At the r2SCAN meta-GGA level, InY3B (Pm-3m) shows a formation energy of -0.40 eV per atom.
At the r2SCAN+rVV10 level, Na2PdIBr6 (P1) shows a formation energy of -0.80 eV per atom.
At the r2SCAN meta-GGA level, PtRhMoTa (Pmmm) shows a formation energy of -0.50 eV per atom.
At the r2SCAN+rVV10 level, cubic antiperovskite Sr3SiO (Pm-3m) shows a formation energy of -1.52 eV per atom.
According to r2SCAN meta-GGA, Zn2AuTi2 (P4/mbm) has a formation energy of -0.26 eV per atom.
At the r2SCAN meta-GGA level, GdCN2Cl (P2_1/m) shows a formation energy of -1.37 eV per atom.
At the r2SCAN meta-GGA level, HfScC (Pmmn) shows a formation energy of -0.69 eV per atom.
According to r2SCAN meta-GGA, Cu2Sb3 (R-3c) has a formation energy of 0.11 eV per atom.